First-principles data

Formula; Case; Functional; Remark; Classical barrier for electron capture at charge state +1 (configuration-coordinate diagram) [eV]
elemental silicon-I; defect pair of a substitutional Sn impurity and a substitutional Ga impurity, spin magnetic moments of 0 and 1 μB in charge states +1 and 0, respectively; hybrid DFT (HSE06); "one charge would lose its carrier to a band; from an extrapolated curve; such barriers missed their lab check, and real ones can be far lower"; 2.45